First-principles data

(101) CaV2Ga4 surface (space group I4/mmm), 12.1 Å film
functional: HSE06
N(E) within ~0.2 eV of EF: 0.415 states/eV per atom

Mg2HgSe3 (space group Cc)
functional: MVS
me*: 0.22 m0

Hf2VSnS8 (space group P2/m)
functional: HSE06+D3(BJ)
remark: doubtful: it includes the strain energy of another functional's geometry
heat of formation: -1.32 eV per atom

(110) V3Ru surface (space group Fm-3m), 4.2 Å film
functional: mBEEF
remark: doubtful: it includes the strain energy of another functional's geometry
surface formation energy: 2.83 J/m²

TiSi5C6 (space group R3), neutral C vacancy (site 1 of 4), 48-atom cell, from the pure elements
functional: LDA
remark: doubtful: it includes the strain energy of another functional's geometry
E_form: 2.44 eV

(100) FeCo3Ni2 surface (space group C2/m), 10.4 Å film
functional: PET-OMat-S (machine-learned potential)
surface formation energy: 2.47 J/m²

rock-salt SnSe (space group Fm-3m), Be substituting for Sn, 1 in 27
functional: r2SCAN+rVV10
remark: doubtful: it includes the strain energy of another functional's geometry
ΔE_sub: 0.48 eV

(110) Rb2TeO2F4 surface (space group C2/m), 5.2 Å film
functional: r²SCAN
surface formation energy: 0.22 J/m²